Computed values

Mg2Cd3SSe4 (No. 160) by MACE-MPA-0 (machine-learned potential) (remark: without LO-TO splitting) -> highest zone-center phonon 298 cm⁻¹
AuNi2Zn9 (No. 123) by MACE-MPA-0 (machine-learned potential) (remark: without LO-TO splitting) -> highest zone-center phonon 191 cm⁻¹